Ni (single atom) / free-standing 1L h-BN with one V_N | RPBE on r2SCAN+rVV10 geometries (remark: the same calculation in r2SCAN+rVV10 missed its lab check) | binding energy (at its deepest site, against the free atom, positive if bound) 4.20 eV | energy relative to the free atom (at the transition state for passing through) -1.42 eV | energy relative to an adatom on the pristine sheet (at its deepest site) -3.78 eV | energy relative to an adatom on the pristine sheet (at the transition state for passing through) -0.99 eV
vertical stack of monolayer SnS2 (top) and polar monolayer CuInP2Se6 (bottom), √3×√3/1×1 supercell, twist angle 30°, polar layer strained to match, its polarization pointing away from SnS2, which is on its Cu-free side | rev-vdW-DF2 with spin-orbit coupling (remark: not checked against measurements) | valence band maximum relative to the vacuum above (at Γ in the supercell's folded zone) -5.937 eV | share of the valence band maximum on layer 1 from the bottom 100 % | share of the valence band maximum on layer 2 from the bottom 0.00 % | conduction band minimum relative to the vacuum above (at M in the supercell's folded zone) -5.405 eV | share of the conduction band minimum on layer 1 from the bottom 9 % | share of the conduction band minimum on layer 2 from the bottom 91 %
nickel monoaluminide (Pm-3m, No. 221), [1-11] step on the (110) surface, obtained from the unreconstructed stepped (4 3 -1) surface with single-layer steps and 8.2 Å terraces | r2SCAN+rVV10 on rescaled PBEsol geometries (remark: this method missed its lab check) | step formation energy per period 746 meV | step formation energy per length 150.7 meV/Å
boron carbide (Cm, No. 8), interstitial zinc atom (Zn_i) | G0W0 from r2SCAN + r2SCAN relaxation energies (remark: a lower state may be missing; the host's gap may be too narrow; not converged with the cell's size; not checked against measurements) | transition level above valence band (+2/0) 2.29 eV | transition level above valence band (0/-2) 3.23 eV
Rh(acac)(CO)2 adsorbed on Rh(111), acac: acetylacetonate | r2SCAN+rVV10//rev-vdW-DF2 (remark: the same calculation in rev-vdW-DF2 missed its lab check on binding energies; the slab's lower magnetic state isn't used) | harmonic free energy of adsorption at 10 Pa (200 °C) -2.46 eV | harmonic free energy of adsorption at 10 Pa (300 °C) -2.14 eV | harmonic free energy of adsorption at 10 Pa (400 °C) -1.83 eV
ordered Hf0.5Zr0.5O2 (P2_1, No. 4), boron dopant on a zirconium site (BZr), alloy with an ordered atomic arrangement | r2SCAN with HSE06 band edges + a polaron self-interaction correction (remark: the host's gap may be too narrow; the carriers probably lie mostly on the host's atoms; this method missed its lab check) | transition level above valence band (+3/0) 0.90 eV | transition level below conduction band (+3/0) 4.81 eV | transition level above valence band (0/-1) 1.12 eV | transition level below conduction band (0/-1) 4.59 eV
one Mo atom on free-standing pristine monolayer 1H-WSe2 | HSE06+rVV10 on r2SCAN+rVV10 geometries (remark: not checked against measurements; assumes that the spin changes freely; a lower state that displaces an atom of the sheet isn't counted) | barrier to pass through the sheet from its deepest site 1.89 eV
the gas-phase reaction Sn(NMe2)4 + NH3 → Sn(NH2)(NMe2)3 + HNMe2 | CCSD(T)//PBE0-D3(BJ) (remark: not checked against measurements) | reaction enthalpy at 298 K 2.8 kJ/mol
NiPdP (P-62m), r2SCAN structure | r2SCAN with spin–orbit coupling | ballistic conductance per area (across the (0001) plane) 0.609 ×10¹⁵ S/m² | ballistic conductance per area (across the (10-10) plane) 0.579 ×10¹⁵ S/m² | ballistic conductance per area (across the (11-20) plane) 0.596 ×10¹⁵ S/m² | ballistic conductance per area (across the (10-11) plane) 0.591 ×10¹⁵ S/m²
C3H8NO2⁺ cation in water, singlet, protonated at amine N and carboxyl O; ligand, in any protonation state: β-alaninate | ωB97M-V/SMD//B3LYP-D4 with 12 explicit outer waters | mean total intrinsic atomic orbital charge on the outer waters 0.16 e
amorphous In-Ga-Zn-O (In:Ga:Zn = 1:1:2), O atom (of those within 4 Å) whose 1s level changes most at an O vacancy holding one H (charge +1) | r2SCAN ΔSCF (remark: not checked against measurements; a learned potential made the glass; without the cell's charged background, about 0.2 eV higher per unit of positive charge; some sites include a lasting rearrangement of the glass) | core-level O 1s binding-energy shift (relative to its element's mean in the defect-free film, mean over 17 sites) 0.22 eV | core-level O 1s binding-energy shift (relative to its element's mean in the defect-free film, lowest of 17 sites) -0.93 eV | core-level O 1s binding-energy shift (relative to its element's mean in the defect-free film, highest of 17 sites) 0.78 eV
amorphous HfO2 with 6.7 OH per nm², full inhibitor layer of (dimethylamino)trimethylsilane (bound by SiMe3(NMe2) + H* → SiC3H9* + C2H7N), 1.19 nm² cell, 2.5 molecules per nm² | r2SCAN+rVV10 (remark: one patch of a glass that a learned potential made; sensitive to the site) | highest occupied level of the slab (relative to vacuum) -5.53 eV | lowest unoccupied level of the slab (relative to vacuum) -1.16 eV
Sb-substituted In2O3 (Ia-3, 6.25% of the In sublattice, dopant concentration 1.9×10²¹ cm⁻³), dopants: neutral and periodic, site neighbors: 6 O, lattice: undoped r2SCAN, SOC: off | r²SCAN (remark: not checked against measurements; the conduction band edge is ill-defined) | shift on doping of the lowest level into which the conduction band edge splits -0.610 eV | spectral weight of the lowest level into which the conduction band edge splits 78 % | shift on doping of the second-lowest level into which the conduction band edge splits 1.497 eV | spectral weight of the second-lowest level into which the conduction band edge splits 20 %
carbon (Fd-3m, No. 227), interstitial lithium atom (Li_i), most stable configuration on the diffusion path | HSE (remark: the same calculation in r2SCAN missed its lab check) | isotropic principal value of the elastic dipole (positive if it expands the crystal) (charge +1, Fermi level at the valence band top) 15.5 eV
amorphous indium gallium oxide with an atomic In:Ga ratio of 1:5, Ga atom (with a share of the trapped electrons; neighbours O at 1.86, 1.88 and 1.89 Å; nearest metal Ga at 2.56 Å; 1.65 Å from the defect) at an O vacancy (charge 0; the missing O was bonded to 4 Ga; nearest metals Ga at 1.3 Å, Ga at 1.6 Å, Ga at 2.3 Å, Ga at 2.3 Å and Ga at 3.4 Å) | r²SCAN (remark: such values missed their lab check; a learned potential made the glass) | quadrupole coupling C_Q of ⁷¹Ga 9.2 MHz | field-gradient asymmetry η 0.30
(101)-oriented α-cristobalite SiO2 with a single-silanol surface concentration of 4.9 × 10¹⁴ cm⁻², surface O atom (bonded to H and Si, and to Al of the adsorbate; 0.1 Å below the adsorbate-free surface's top heavy atom) beside the adsorbed product of the step O-AlMe(OiPr)* + H → O-AlMe(OCMe2)* + H2 (earlier: AlMe2(OiPr) monomer binds at O-H and loses Me as CH4), areal coverage of 0.61 per square nanometer | r2SCAN+rVV10 (remark: the product may have lower forms) | bond length O-H 0.97 Å | bond length O-Si 1.69 Å | bond length O-Al (to the adsorbate) 1.97 Å
gaseous OtBu, name: tert-butoxyl radical | ωB97X-D3(BJ) | C-H bond length 1.101 Å | shortest C-C bond length 1.535 Å | longest C-C bond length 1.549 Å | C-O bond length 1.388 Å
decomposition of adsorbed CF3C(O)2CHC(CF3)O to adsorbed CHC(CF3)O and adsorbed CF3C(O)O on the Ir(211) surface | rev-vdW-DF2 (remark: not checked against measurements) | reaction energy (each species adsorbed separately) -1.34 eV
amorphous-phase InGaZnO4, O atom (bonded to 2 In, 1 Ga and 1 Zn at 1.89 to 2.19 Å), non-defective cell, melt-quench realization 1 | r2SCAN with semicore states (remark: such values missed their lab check; a learned potential made the glass) | quadrupole coupling C_Q of ¹⁷O 2.56 MHz
the aqueous equilibrium [ZrF6]²⁻ + F⁻ ⇌ [ZrF7]³⁻ | ωB97M-V/SMD//B3LYP-D4 with no outer waters (remark: this method missed its lab check; the method's mean absolute error on like measurements is 8.1 log units) | log10 of the binding constant at 25 °C -2.1 | standard Gibbs energy of reaction at 25 °C 12.2 kJ/mol
gold diantimonide (Pa-3, No. 205), cell and coordinates from the r²SCAN meta-GGA | r²SCAN | product ρλ of resistivity and mean free path (constant mean free path) 16.6 ×10⁻¹⁶ Ω m²
Y/Nb co-substituted Pca2₁ ZrO2 (Y on 12.5% of cation sites, Nb on 12.5% of cation sites), fully relaxed Zr24Y4Nb4O64 supercell, one special quasi-random structure | r2SCAN+rVV10 | volume per cation site 34.19 Å³ | mean polar displacement of the anions from their fluorite sites 0.282 Å
gas-phase reaction B(NHtBu)3 → B(NHtBu)2 + NHtBu | PBE0-D3(BJ) (remark: not checked against measurements) | bond dissociation enthalpy at 298 K 452.4 kJ/mol | reaction entropy at 298 K and 1 bar 221 J/(mol K)
bare Mo(110), reaction GaCl3 → GaCl2* + Cl* at a full inhibitor layer of butanethiol (bound by BuSH → C4H9S* + ½ H2; 5.9 per nm²), 1.54 nm² cell, gas at 10 Pa | transition-state theory on optB88-vdW//r2SCAN+rVV10 (remark: not checked against measurements; from a constrained structure, not a true saddle; other bonds change too; the inhibitors move aside, over an unknown barrier; the top may be a constrained point on the way into the layer; with estimated vibrations) | log10 of the net rate per site in s⁻¹, ignoring competing reactions (150 °C) -15.5 | log10 of the net rate per site in s⁻¹, ignoring competing reactions (250 °C) -12.6 | log10 of the net rate per site in s⁻¹, ignoring competing reactions (350 °C) -10.6